Si$_{0.5}$Ge$_{0.5}$(100)-(2×1):Cl (1 Cl per dimer atom), methylsilane adsorbed, 1.22 nm² cell | optB88-vdW//r²SCAN+rVV10 (remark: not checked against measurements; one random arrangement of the alloy) | molecular adsorption energy (negative if bound) -0.26 eV
gas-phase reaction CH3NHCN → CH2NCN + H2 | transition-state theory on ωB97M(2)//PBE0-D3(BJ) with Lindemann falloff (remark: the same calculation in ωB97M-V missed its lab check on main-group rates) | log10 of the rate constant in s⁻¹ (300 °C, in 100 Pa of N2) -23.9
free pair of neutral phosphorus and silver atoms, lowest electronic state found, positive if the Ag end is positive | scalar-relativistic r²SCAN | dipole moment (0.25 Å apart) -1.14 D | dipole moment (0.3 Å apart) -0.93 D | dipole moment (0.35 Å apart) -1.21 D | dipole moment (0.4 Å apart) -1.19 D | dipole moment (0.45 Å apart) -0.76 D | dipole moment (0.5 Å apart) -0.10 D
free pair of neutral rubidium and tungsten atoms, lowest electronic state found, relative to the separate atoms | scalar-relativistic PBE0 (remark: not checked against measurements; lacks spin-orbit coupling, which matters here) | interaction energy (1.8 Å apart) 8.874 eV | interaction energy (2 Å apart) 4.005 eV | interaction energy (2.2 Å apart) 1.730 eV | interaction energy (2.4 Å apart) 0.522 eV | interaction energy (2.6 Å apart) -0.195 eV | interaction energy (2.8 Å apart) -0.618 eV
surface decomposition of CH$_{2}$C* to CHC* + H* on the Si termination of Mo$_{3}$Si(110) | rev-vdW-DF2 | C-H distance in the transition state (breaking bond) 1.67 Å | magnitude of the transition state's imaginary frequency (rigid slab) 835 cm-1 | net Bader charge on the adsorbate in the transition state -1.83 e | zero-point correction to the forward barrier -0.16 eV
rearranged form of bare β-Ga2O3(010), after adsorbing 7.3 HBr per nm², reaction HBr(g) → HBr(surface, split or whole), 1.37 nm² cell | HSE06//r²SCAN+rVV10 (remark: not checked against measurements; a rebuilt layer, which a real surface needn't reach) | mean reaction energy (from zero up to this coverage) -1.71 eV | mean reaction energy (from 5.1 per nm² up to this coverage) -1.12 eV
BCl$_{3}$ adsorbed on the hydroxylated bixbyite In$_{2}$O$_{3}$ (111) surface (3.4 bridging OH nm⁻²), coverage 0.56 per nm², intact | ωB97M-V//r²SCAN+rVV10 (remark: not checked against measurements) | adsorption energy (negative if bound) -2.58 eV
tetragonal MoSi$_{2}$ in No. 139, (101) cleavage, C11b structure, cut between atomic planes 0.98 Å apart, with Si outermost on both sides | r²SCAN | density of broken bonds 51.8 per nm² | longitudinal elastic stiffness along the plane's normal 449 GPa
single Au atom on freestanding pristine monolayer 1T-PtSe$_{2}$, where it lands | r²SCAN+rVV10 | Bader charge of Au 0.02 e | shortest Au-Se distance 2.69 Å
dissociation of adsorbed SiH$_{3}$OC(CH$_{3}$)(CHC(CH$_{3}$)(O)) into adsorbed acetylacetonate (acac) and adsorbed SiH$_{3}$ on the Co/Si-terminated (110) surface of CoSi$_{2}$, acac: acetylacetonate | rev-vdW-DF2 (remark: not checked against measurements; a lower, chelated state may have been missed) | reaction energy (each species adsorbed separately) -0.77 eV
bare Ru(0001), reaction TiCl2* → TiCl* + Cl* (further dissociation; following TiCl4 → TiCl3* + Cl* and then TiCl3* → TiCl2* + Cl*; the grafted Ti is bonded to four Ru of the surface), 1.01 nm² cell | r²SCAN+rVV10 | zero-point correction to the activation barrier -0.01 eV | zero-point correction to the reaction energy -0.01 eV
(111)-oriented Si with 100% of its top-layer atoms carrying one CH$_{3}$ apiece, etch step (*Si)3Si(CH3) + H2O(g) + H2O(g) → (*Si)2Si(CH3)(OH) + *SiH + H2O(g) (H2O breaking the Si-Si back bond, with a second H2O as the proton's relay), 1.15 nm² cell | RPBE//r²SCAN+rVV10 (remark: r2SCAN+rVV10 missed its lab check on barriers; a higher saddle may lie on the way; the saddle covers only a later part of the step; the saddle covers only part of the step) | reverse barrier (from the adsorbed products) 3.12 eV